* S4TaTl3 in I-43m: vdW-DF-cx ρ 6.94 g/cc, energy relative to competing phases -17 meV per atom